DFT results

SrCa2Ga (P4mm) by optPBE-vdW → density of states within about 0.2 eV of the Fermi level 0.848 states/eV per atom, mean Fermi velocity 3.396 10⁵ m/s
FePt2Ni (P4/mmm), -1.5% uniaxial strain along [001] by OFR2 → density of states within about 0.2 eV of the Fermi level 0.778 states/eV per atom, mean Fermi velocity 3.627 10⁵ m/s, spin polarisation near the Fermi level -55.13 %, largest spin moment on one atom 3.194 μB, energy relative to the unstrained cell 1.661 meV/atom, uniaxial stress, positive in tension -2.469 GPa